DFT results

hexagonal ZrPtAl (P-62m), -2% [1-100] uniaxial strain / PBEsol (remark: doubtful: the average over energy may be far from the value at the Fermi level itself, and can even change the other way) / density of states within about 0.2 eV of the Fermi level 0.685 states/eV per atom
rhombohedral CdRhBr6 (R-3) / SevenNet-0 (machine-learned potential) / shear modulus (Hill average) 7.18 GPa / Young's modulus (Hill average) 19.03 GPa / elastic constant C11 25.29 GPa / elastic constant C12 11.67 GPa / elastic constant C13 14.39 GPa / elastic constant C33 35.30 GPa